First-principles data

Calculations on PrCoSi (space group P4/nmm) with r²SCAN yield an energy of the cheapest swap of two unlike atoms of 2.98 eV.
Calculations on Li₂Mo₃S₄ (space group P1) with r²SCAN yield a formation energy of -1.08 eV/atom.
Calculations on Cs₂Cu₂ThS₄ (space group C2/m) (elements: metals) with HSE06 yield an energy of the cheapest swap of two unlike atoms of 2.58 eV.
Calculations on MgNiIr₅CdB₂ (space group P2/m) with r²SCAN (remark: the magnetic order is undecided) yield a net magnetic moment of 0.10 μB/atom.